Calculated properties

[PET-MAD-S 1.6 (machine-learned potential)] Ga6P3As2Sb in Pmm2: incompressibility = 67 GPa